Simulation summary

At the r2SCAN+U level, Cu2AsO4 in P-1 (temperature: 300) (remark: without scattering by spins) shows a lattice thermal conductivity in its best direction at 300 K by the Boltzmann equation in r2SCAN+U of 1.44 W/(m K), a mean lattice thermal conductivity with one isotope of each element at 300 K by the Boltzmann equation in r2SCAN+U of 1.07 W/(m K), a lattice thermal conductivity along a at 300 K by the Boltzmann equation in r2SCAN+U of 1.19 W/(m K), a lattice thermal conductivity along b at 300 K by the Boltzmann equation in r2SCAN+U of 0.99 W/(m K) and a lattice thermal conductivity along c at 300 K by the Boltzmann equation in r2SCAN+U of 0.95 W/(m K).
At the r2SCAN+U level, Al2MnGeO6 in R3 (temperature: 300) (remark: without scattering by spins) shows a lattice thermal conductivity in its best direction at 300 K by the Boltzmann equation in r2SCAN+U of 12.61 W/(m K), a mean lattice thermal conductivity with one isotope of each element at 300 K by the Boltzmann equation in r2SCAN+U of 12.07 W/(m K), a lattice thermal conductivity along a at 300 K by the Boltzmann equation in r2SCAN+U of 12.61 W/(m K), a lattice thermal conductivity along b at 300 K by the Boltzmann equation in r2SCAN+U of 12.61 W/(m K) and a lattice thermal conductivity along c at 300 K by the Boltzmann equation in r2SCAN+U of 10.74 W/(m K).
According to r2SCAN+U, SnNiO3 in R3c (temperature: 300) (remark: without scattering by spins) has a lattice thermal conductivity in its best direction at 300 K by the Boltzmann equation in r2SCAN+U of 21.66 W/(m K), a mean lattice thermal conductivity with one isotope of each element at 300 K by the Boltzmann equation in r2SCAN+U of 20.06 W/(m K), a lattice thermal conductivity along a at 300 K by the Boltzmann equation in r2SCAN+U of 18.58 W/(m K), a lattice thermal conductivity along b at 300 K by the Boltzmann equation in r2SCAN+U of 18.58 W/(m K) and a lattice thermal conductivity along c at 300 K by the Boltzmann equation in r2SCAN+U of 21.66 W/(m K).
According to r2SCAN+U+rVV10, Mg2TiCl6 in P-31m (temperature: 300, grain: 20) (remark: without scattering by spins) has a lattice thermal conductivity in its best direction at 300 K by the Boltzmann equation in r2SCAN+U of 8.41 W/(m K), a mean lattice thermal conductivity with one isotope of each element at 300 K by the Boltzmann equation in r2SCAN+U of 6.18 W/(m K), a lattice thermal conductivity along a at 300 K by the Boltzmann equation in r2SCAN+U of 8.41 W/(m K), a lattice thermal conductivity along b at 300 K by the Boltzmann equation in r2SCAN+U of 8.41 W/(m K) and a lattice thermal conductivity along c at 300 K by the Boltzmann equation in r2SCAN+U of 1.37 W/(m K).
According to r2SCAN+U, FeAlF6 in R-3 (temperature: 300) (remark: without scattering by spins) has a lattice thermal conductivity in its best direction at 300 K by the Boltzmann equation in r2SCAN+U of 11.54 W/(m K), a mean lattice thermal conductivity with one isotope of each element at 300 K by the Boltzmann equation in r2SCAN+U of 9.18 W/(m K), a lattice thermal conductivity along a at 300 K by the Boltzmann equation in r2SCAN+U of 7.99 W/(m K), a lattice thermal conductivity along b at 300 K by the Boltzmann equation in r2SCAN+U of 7.99 W/(m K) and a lattice thermal conductivity along c at 300 K by the Boltzmann equation in r2SCAN+U of 11.54 W/(m K).
According to r2SCAN+U, SrCu10O6 in Aea2 (temperature: 300) has a lattice thermal conductivity in its best direction at 300 K by the Boltzmann equation in r2SCAN+U of 1.11 W/(m K), a mean lattice thermal conductivity with one isotope of each element at 300 K by the Boltzmann equation in r2SCAN+U of 0.97 W/(m K), a share of the heat-carrying phonons' scattering that is by four-phonon collisions at 300 K by the Boltzmann equation in r2SCAN+U of 19.7 %, a free path beyond which half of the heat is carried at 300 K by the Boltzmann equation in r2SCAN+U of 13.6 nm, a lattice thermal conductivity along a at 300 K by the Boltzmann equation in r2SCAN+U of 0.96 W/(m K) and a lattice thermal conductivity along b at 300 K by the Boltzmann equation in r2SCAN+U of 0.84 W/(m K).
At the r2SCAN+U level, delafossite CuLaO2 (temperature: 300) shows a lattice thermal conductivity in its best direction at 300 K by the Boltzmann equation in r2SCAN+U of 22.32 W/(m K), a mean lattice thermal conductivity with one isotope of each element at 300 K by the Boltzmann equation in r2SCAN+U of 16.56 W/(m K), a share of the heat-carrying phonons' scattering that is by four-phonon collisions at 300 K by the Boltzmann equation in r2SCAN+U of 14.1 %, a free path beyond which half of the heat is carried at 300 K by the Boltzmann equation in r2SCAN+U of 194.1 nm, a lattice thermal conductivity along a at 300 K by the Boltzmann equation in r2SCAN+U of 13.58 W/(m K) and a lattice thermal conductivity along b at 300 K by the Boltzmann equation in r2SCAN+U of 13.58 W/(m K).
According to r2SCAN+U, Cr4CoBeO8 in F-43m (temperature: 300) (remark: without scattering by spins) has a lattice thermal conductivity in its best direction at 300 K by the Boltzmann equation in r2SCAN+U of 21.21 W/(m K), a mean lattice thermal conductivity with one isotope of each element at 300 K by the Boltzmann equation in r2SCAN+U of 21.45 W/(m K), a lattice thermal conductivity along a at 300 K by the Boltzmann equation in r2SCAN+U of 21.21 W/(m K), a lattice thermal conductivity along b at 300 K by the Boltzmann equation in r2SCAN+U of 21.21 W/(m K) and a lattice thermal conductivity along c at 300 K by the Boltzmann equation in r2SCAN+U of 21.21 W/(m K).
According to r2SCAN+U, Ni5O8 in R-3m (temperature: 300) (remark: without scattering by spins) has a lattice thermal conductivity in its best direction at 300 K by the Boltzmann equation in r2SCAN+U of 39.04 W/(m K), a mean lattice thermal conductivity with one isotope of each element at 300 K by the Boltzmann equation in r2SCAN+U of 31.36 W/(m K), a lattice thermal conductivity along a at 300 K by the Boltzmann equation in r2SCAN+U of 39.04 W/(m K), a lattice thermal conductivity along b at 300 K by the Boltzmann equation in r2SCAN+U of 39.04 W/(m K) and a lattice thermal conductivity along c at 300 K by the Boltzmann equation in r2SCAN+U of 12.63 W/(m K).
According to r2SCAN+U, AlCr(BO3)2 in R-3 (temperature: 300) (remark: without scattering by spins) has a lattice thermal conductivity in its best direction at 300 K by the Boltzmann equation in r2SCAN+U of 43.10 W/(m K), a mean lattice thermal conductivity with one isotope of each element at 300 K by the Boltzmann equation in r2SCAN+U of 41.84 W/(m K), a lattice thermal conductivity along a at 300 K by the Boltzmann equation in r2SCAN+U of 43.10 W/(m K), a lattice thermal conductivity along b at 300 K by the Boltzmann equation in r2SCAN+U of 43.10 W/(m K) and a lattice thermal conductivity along c at 300 K by the Boltzmann equation in r2SCAN+U of 37.09 W/(m K).
At the r2SCAN+U level, ilmenite-type MnMgO3 (temperature: 300) (remark: without scattering by spins) shows a lattice thermal conductivity in its best direction at 300 K by the Boltzmann equation in r2SCAN+U of 24.32 W/(m K), a mean lattice thermal conductivity with one isotope of each element at 300 K by the Boltzmann equation in r2SCAN+U of 22.59 W/(m K), a lattice thermal conductivity along a at 300 K by the Boltzmann equation in r2SCAN+U of 24.32 W/(m K), a lattice thermal conductivity along b at 300 K by the Boltzmann equation in r2SCAN+U of 24.32 W/(m K) and a lattice thermal conductivity along c at 300 K by the Boltzmann equation in r2SCAN+U of 18.21 W/(m K).
At the r2SCAN+U level, Ti5V2O13 in P-1 (temperature: 300) (remark: without scattering by spins) shows a lattice thermal conductivity in its best direction at 300 K by the Boltzmann equation in r2SCAN+U of 4.41 W/(m K), a mean lattice thermal conductivity with one isotope of each element at 300 K by the Boltzmann equation in r2SCAN+U of 3.82 W/(m K), a lattice thermal conductivity along a at 300 K by the Boltzmann equation in r2SCAN+U of 3.93 W/(m K), a lattice thermal conductivity along b at 300 K by the Boltzmann equation in r2SCAN+U of 3.71 W/(m K) and a lattice thermal conductivity along c at 300 K by the Boltzmann equation in r2SCAN+U of 3.64 W/(m K).